Calculated properties

With r2SCAN+rVV10, we obtain for a film of ZrSi2(010) on SrGd2O4(001) a minimum interfacial distance of 1.69 Å and a dipole-induced potential shift at the interface of 2.29 eV. With r2SCAN+rVV10, we obtain for a film of Ag(100) on SnO(001) a minimum interfacial distance of 2.72 Å and a dipole-induced potential shift at the interface of 0.387 eV. With r2SCAN+rVV10, we obtain for a film of hexagonal NbN(10-10) on GaP(110) a minimum interfacial distance of 1.76 Å and a dipole-induced potential shift at the interface of 1.39 eV. With r2SCAN+rVV10, we obtain for a film of Ag(111) on Ag3PSe4(010) a minimum interfacial distance of 2.69 Å and a dipole-induced potential shift at the interface of -0.391 eV. With r2SCAN+rVV10, we obtain for a film of Ag(110) on LiTa3O8(110) a minimum interfacial distance of 2.33 Å and a dipole-induced potential shift at the interface of -1.19 eV. Calculations on C2/m Nb2Se(100) on F-43m GaAs(110) with r2SCAN+rVV10 yield a minimum interfacial distance of 2.62 Å and a dipole-induced potential shift at the interface of -0.590 eV. Calculations on a film of TiSi2(021) [Cmcm] on Si(110) with r2SCAN+rVV10 yield a minimum interfacial distance of 2.29 Å and a dipole-induced potential shift at the interface of 0.121 eV. Calculations on a film of IrP3(100) on GaAs(100), lattice match 2 with r2SCAN+rVV10 yield a minimum interfacial distance of 2.30 Å and a dipole-induced potential shift at the interface of -0.142 eV. Calculations on a film of δ-NbN(100) on Ca4Sb2O(001) with r2SCAN+rVV10 yield a minimum interfacial distance of 2.44 Å and a dipole-induced potential shift at the interface of 0.357 eV. Calculations on a film of Mo2N(001) on ScNiSb(100) with r2SCAN+rVV10 yield a minimum interfacial distance of 2.61 Å and a dipole-induced potential shift at the interface of -0.00827 eV. With r2SCAN+rVV10, we obtain for a film of Zr3Te(101) on Ag2SiS3(10-1) a minimum interfacial distance of 2.45 Å and a dipole-induced potential shift at the interface of -1.53 eV. With r2SCAN+rVV10, we obtain for a film of Pd3Te2(110) on AgCd2GaS4(010) a minimum interfacial distance of 2.40 Å and a dipole-induced potential shift at the interface of -0.651 eV. Calculations on a film of Al(100) on cubic C(100) with r2SCAN+rVV10 yield a minimum interfacial distance of 1.96 Å. Calculations on R32 Ni3Se2(10-11) on F-43m SiC(110) with r2SCAN+rVV10 yield a minimum interfacial distance of 1.95 Å and a dipole-induced potential shift at the interface of -0.300 eV. Calculations on a film of Ta3Al2C(110) on K2PdCl6(110) with r2SCAN+rVV10 yield a minimum interfacial distance of 2.25 Å and a dipole-induced potential shift at the interface of -2.18 eV. Calculations on a film of NdAlO3(01-12) on SrMoO4(001) with r2SCAN+rVV10 yield a minimum interfacial distance of 2.35 Å.